Simulation summary

[DFT (r2SCAN)] B2BeO4 in I4cm: compression modulus = 72 GPa
[r2SCAN+U] Mn5O8Zn3 in I-43m: compression modulus = 129 GPa
[r2SCAN+D4] BiCdGaSe in P6_3mc: compression modulus = 48 GPa
[DFT (r2SCAN)] ScFeAsTe in P3m1: compression modulus = 65 GPa
[DFT (r2SCAN)] H6Hf2Sr in P4/nmm: compression modulus = 89 GPa
[DFT (r2SCAN)] N3PZn2 in P6_3mc: compression modulus = 181 GPa
[r2SCAN+U] F4KTi in Pnma: compression modulus = 36 GPa
[DFT (r2SCAN)] CsFeMoO5 in P2_12_12_1: compression modulus = 16 GPa
[r2SCAN+rVV10] BiGaMn2Te4Zn2 in R3m: compression modulus = 46 GPa
[r2SCAN+U] low-temperature O5V3: compression modulus = 210 GPa; vs lab value: bulk modulus 269 GPa (single crystal, isothermal, linear PV fit, diamond anvil cell XRD)
[DFT (r2SCAN)] V3Mn4Ga in Im-3m: compression modulus = 103 GPa
[DFT (r2SCAN)] Li5P3V in Imm2: compression modulus = 48 GPa